{"formula": "Si(111), with one H on each top Si atom", "case": "etch step (*Si)SiH2(OH) + H2O(g) → *SiH + SiH2(OH)2(g) (H2O breaking the last Si-Si back bond), 1.15 nm² cell", "xc": "rev-vdW-DF2//r2SCAN+rVV10", "remark": "not checked against measurements", "binding energy of the reactant to the surface (negative if bound) [eV]": -0.37, "overall reaction energy (isolated reactants to isolated products) [eV]": -0.68, "energy of the adsorbed products relative to the separated reactants [eV]": -0.85, "desorption energy of the gas-phase product [eV]": 0.16}
{"formula": "α-cristobalite SiO2(101) with 4.9 single Si-OH groups per nm²", "case": "reaction O-H* + ZrCp(NMe2)3 → O-Zr(C5H5)(NMe2)2* + HNMe2 (first ligand exchange), slab model with a 1.63 nm² lateral cell", "xc": "RPBE//r2SCAN+rVV10", "remark": "not checked against measurements", "binding energy before reaction (negative if bound) [eV]": 0.32, "reaction energy ΔE, separated reactants → separated products [eV]": -0.92, "best-site reaction energy including product desorption, from separated reactants to separated products (best of the sites found) [eV]": -0.89, "reaction energy ΔE, separated reactants → adsorbed products (before desorption) [eV]": 0.74, "desorption energy of the gaseous product [eV]": -1.67}
{"formula": "Si(001)-(2×1)-Cl surface", "case": "reaction Ge2H6(g) + Cl* → GeH3* + GeH3Cl(g) (exchange with a surface group; the two bonds swap partners) at a surface Ge atom next to Ge, slab model with a 2.36 nm² lateral cell", "xc": "ωB97M-V//r2SCAN+rVV10", "remark": "not checked against measurements", "binding energy before reaction (negative if bound) [eV]": -0.27, "reaction energy ΔE, separated reactants → separated products [eV]": -0.39, "reaction energy ΔE, separated reactants → adsorbed products (before desorption) [eV]": -0.49}
{"formula": "clean (001) surface of germanium with 2×1 periodicity", "case": "reaction AsH2C(CH3)3(g) → AsHC(CH3)3* + H* (dissociative adsorption) at neighbouring atoms of two dimers in one row (bare Ge and bare Ge), slab model with a 2.56 nm² lateral cell", "xc": "HSE06-D3(BJ)//r2SCAN+rVV10", "remark": "not checked against measurements", "binding energy before reaction (negative if bound) [eV]": -1.49, "reaction energy ΔE, separated reactants → product [eV]": -1.72}